First-principles data

transition-state theory on rev-vdW-DF2//r2SCAN+rVV10 run on a-SiO2 (4.1 OH/nm²), reaction O-H* + WF6 → O-WF5* + HF at a full inhibitor layer of acetic acid (bound by AcOH + OH* → C2H3O2* + H2O; 3.4 per nm²), less one molecule per cell,, 1.45 nm² supercell, gas pressure 10 Pa (remark: not checked against measurements; one patch of a glass that a learned potential made; the slab has a lower form; with estimated vibrations) finished: base-10 logarithm of the per-site net rate in s⁻¹ at 250 °C, assuming no competing reactions = -5.9, base-10 logarithm of the per-site net rate in s⁻¹ at 400 °C, assuming no competing reactions = -4.5, base-10 logarithm of the per-site net rate in s⁻¹ at 550 °C, assuming no competing reactions = -3.6